Simulation summary

Crystal	Symmetry	Method	Remark	Result
Ta12MoO33	C2	DFT-r2SCAN	-	second-order elastic constant C44 55.4 GPa; second-order elastic constant C55 97.8 GPa; second-order elastic constant C66 52.2 GPa; second-order elastic constant C15 -53.9 GPa; second-order elastic constant C25 -3.6 GPa; second-order elastic constant C35 59.9 GPa
Sm3Ga5O12 garnet	-	DFT-r2SCAN	4f levels left out	calculated smallest direct band-gap energy E_g,dir 4.02 eV